- Sc₂ZrGa₉ [P4/mmm], Bᵢ (q = 0) defect, calculated in a cell of 48 atoms: r2SCAN+SOC average DOS within approximately ±0.4 eV of the Fermi level 0.340 states/eV per atom
- CaCu₂In [Pmma], Oᵢ (q = 0) defect, calculated in a cell of 32 atoms: HSE12s average DOS within approximately ±0.4 eV of the Fermi level 0.303 states/eV per atom
- 4Hc-tantalum(IV) selenide [P6₃mc], Sn(Ta) defect (site 1 of 2), 1 of 12 replaced: rev-vdW-DF2 average DOS within approximately ±0.4 eV of the Fermi level 0.656 states/eV per atom
- IrPt₆Pd [P4/mmm], V(Ir) (q = 0) defect, calculated in a cell of 32 atoms: WC average DOS within approximately ±0.4 eV of the Fermi level 1.452 states/eV per atom